Computed values

Si/Ti-terminated (131) surface of C54-structured TiSi2 containing one Sb-on-Si point defect at a depth of 0.5 Å, axes chosen so that a < b < c by rev-vdW-DF2 => height h of Sb above the top atoms of the bare surface 0.05 angstrom, Δr(Sb) relative to the lattice site 0.60 angstrom, shortest d(Sb–Si) 2.66 angstrom, shortest d(Sb–Ti) 2.71 angstrom, net charge on antimony (Bader partitioning) -0.40 e, Δr_max (host atoms) 0.36 angstrom